Calculations on ScCoAsH (P4/nmm) with DFT (r2SCAN) yield a μ_Co of 0.70 μB.